According to r2SCAN+rVV10, the band of the bend of CH bonded to two C and Hf (mixed with the C-C stretch of CH bonded to two C and Hf; the highest in wavenumber of 6 such; 2 modes per cell) at the reacting site after the step O-Hf(C5H5)(NMe2)2* → O-HfH(C5H5)(NMe2)* + MeN=CH2 (earlier: HfCp(NMe2)3 binds at O-H and loses NMe2 as HNMe2) on α-cristobalite SiO₂(101) slab bearing 4.9 single silanols (≡Si-OH) per square nanometer of surface (1.6 nm² supercell) (remark: such values missed their lab check in r2SCAN+rVV10; the product may have lower forms) has a harmonic vibrational frequency of the band's lowest mode of 1457 cm⁻¹ and a highest harmonic frequency in the band of 1464 cm⁻¹. According to r2SCAN+rVV10, the band of the wag of GeH2 bonded to two Si (mixed with the twist of GeH2 bonded to two Si; 2 modes per cell) at the reacting site before the step H* + H* → H2(g) (with one atom from each of two neighbouring top atoms that aren't dimerised (GeH-H and GeH-H); each site atom also has an outer H) on Si(001)-(2×1) surface covered with adsorbed hydrogen (2.4 nm² supercell) has a harmonic vibrational frequency of the band's lowest mode of 585 cm⁻¹ and a highest harmonic frequency in the band of 594 cm⁻¹. At the r2SCAN+rVV10 level, the band of the rock of NH2 bonded to Si (mixed with the bend of NH bonded to two Si; 7 modes per cell) at the reacting site before the step N-MoF5* + N2H4 → N-MoF4(NHNH2)* + HF (earlier: MoF6 binds at N-H and loses F as HF; one surface proton had also moved) on β-Si3N4(0001) with 6.0 NH2 and 6.0 NH per nm² (1.5 nm² cell) (remark: such values missed their lab check in r2SCAN+rVV10; less sure, as it couples to atoms that were held) shows a harmonic vibrational frequency of the band's lowest mode of 799 cm⁻¹ and a highest harmonic frequency in the band of 881 cm⁻¹. According to r2SCAN+rVV10, the band of the bend of OH bonded to Al (mixed with the antisymmetric Al-O stretch of OH bonded to three Al; bend of OH bonded to three Al; 7 modes per cell) on (0001)-oriented α-Al₂O₃ with a hydroxylated surface (5.1 terminal and 5.1 bridging OH sites/nm²) (1.4 nm² supercell) (remark: such values missed their lab check in r2SCAN+rVV10) has a harmonic vibrational frequency of the band's lowest mode of 629 cm⁻¹ and a highest harmonic frequency in the band of 665 cm⁻¹. According to r2SCAN+rVV10, the band of the Ga-Cl stretch of Cl bonded to Ga (mixed with the motion of the slab's own bonds; 3 modes per cell) on GaN(0001), with three Cl for every four top Ga atoms (1.0 nm² supercell) (remark: the slab has an unscreened polarization field; less sure, as it couples to atoms that were held) has a harmonic vibrational frequency of the band's lowest mode of 390 cm⁻¹, a highest harmonic frequency in the band of 412 cm⁻¹, a harmonic wavenumber for polarization perpendicular to the surface of 412 cm⁻¹ and a harmonic frequency for in-plane polarization of 390 cm⁻¹. According to r2SCAN+rVV10, the band of the antisymmetric N-C stretch of CH3 bonded to N (mixed with the skeletal bend at Hf bonded to five N; 2 modes per cell) at the reacting site after the step N-H* + Hf(NMe2)4 → N-Hf(NMe2)3* + HNMe2 on AlN(10-10) with 1 ML NH₂ atop surface Al and 1 ML H atop surface N (one per site) (0.9 nm² supercell) (remark: noisy force constants; the product may have lower forms) has a harmonic vibrational frequency of the band's lowest mode of 1164 cm⁻¹, a highest harmonic frequency in the band of 1179 cm⁻¹, a harmonic wavenumber for polarization perpendicular to the surface of 1164 cm⁻¹ and a harmonic frequency for in-plane polarization of 1172 cm⁻¹. According to r2SCAN+rVV10, the band of the bend of GeH bonded to three Ge (2 modes per cell) at the reacting site before the step Ge-H* + HfCl4 → Ge-Cl* + HfHCl3 on dimerized Ge(100) slab (2×1 reconstruction, one terminal H per dimer atom) (1.3 nm² supercell) has a harmonic vibrational frequency of the band's lowest mode of 552 cm⁻¹ and a highest harmonic frequency in the band of 557 cm⁻¹. At the r2SCAN+rVV10 level, the band of the bend of OH bonded to two Hf (mixed with the skeletal bend at OH bonded to two Hf; symmetric Hf-O stretch of OH bonded to two Hf; the 5th highest in wavenumber of 5 such; 2 modes per cell) at the reacting site after the step O-H* + HfCl4 → O-HfCl3* + HCl on hydroxylated monoclinic HfO2(-111), with 2.3 terminal OH and 2.3 bridging OH per nm² (1.3 nm² cell) (remark: such values missed their lab check in r2SCAN+rVV10; the product may have lower forms; less sure, as it couples to atoms that were held) shows a harmonic vibrational frequency of the band's lowest mode of 488 cm⁻¹ and a highest harmonic frequency in the band of 493 cm⁻¹. At the r2SCAN+rVV10 level, the band of the bend of PH bonded to two In and P (the lower in wavenumber of 2 such; 4 modes per cell) on InP(100)-(2×2), ending in P dimers with one H each (1.4 nm² supercell) shows a harmonic vibrational frequency of the band's lowest mode of 560 cm⁻¹ and a highest harmonic frequency in the band of 568 cm⁻¹. At the r2SCAN+rVV10 level, the band of the Ge-H stretch of GeH bonded to Ge and two Si (mixed with the Ge-H stretch of GeH bonded to two Ge and Si; 2 modes per cell) on Si0.5Ge0.5(100), with OH on each dimer's Si and H on its Ge, on alternate sides of the row (1.2 nm² supercell) (remark: one random arrangement of the alloy) shows a harmonic vibrational frequency of the band's lowest mode of 2035 cm⁻¹ and a highest harmonic frequency in the band of 2047 cm⁻¹. According to r2SCAN+rVV10, the band of the antisymmetric Ge-H stretch of GeH3 bonded to Si (4 modes per cell) at the reacting site after the step Ge2H6(g) → GeH3* + GeH3* (at the two atoms of one dimer (bare Si and bare Si)) on otherwise H-covered Si0.25Ge0.75(001)-2×1 (2.5 nm² cell) (remark: the product may have lower forms) has a harmonic vibrational frequency of the band's lowest mode of 2133 cm⁻¹ and a highest harmonic frequency in the band of 2140 cm⁻¹. According to r2SCAN+rVV10, the band of the symmetric O-H stretch of hydrogen-bonded OH2 bonded to Zn (4 modes per cell) on hydroxylated (10-10) facet of hexagonal wurtzite ZnO holding 3.0 H₂O molecules per nm² alongside 3.0 terminal and 3.0 bridging OH groups per nm² (1.3 nm² supercell) (remark: such values missed their lab check in r2SCAN+rVV10) has a harmonic vibrational frequency of the band's lowest mode of 3031 cm⁻¹ and a highest harmonic frequency in the band of 3046 cm⁻¹. At the r2SCAN+rVV10 level, the band of the bend of SH bonded to three Zn (mixed with the rock of SH2 bonded to Zn; bend of SH bonded to Zn; 5 modes per cell) on H₂S-covered zinc-blende ZnS(110) (one molecule per topmost Zn, degree of dissociation into SH and H equal to 1/3) (1.2 nm² supercell) shows a harmonic vibrational frequency of the band's lowest mode of 559 cm⁻¹, a highest harmonic frequency in the band of 618 cm⁻¹, a harmonic wavenumber for polarization perpendicular to the surface of 581 cm⁻¹ and a harmonic frequency for in-plane polarization of 576 cm⁻¹.